Simulation summary

r2SCAN+rVV10 gives the reaction Ru(dmbd)(CO)3 → C9H9O3Ru* + H* (by C-H scission, with the H going to the surface's N; Ru(dmbd)(CO)3 = tricarbonyl(2,3-dimethylbutadiene)ruthenium) on bare cubic TaN(100), distorted (1.54 nm² cell) (remark: a structure isn't fully relaxed; the ideal slab's distortion is peculiar to this cell) an interatomic distance across the newly formed H–N bond in the relaxed product of 1.03 Å.